Calculated properties

According to HISS, W<sub>2</sub>Si in Fddd has an average DOS within approximately ±0.4 eV of the Fermi level of 0.344 states/eV per atom.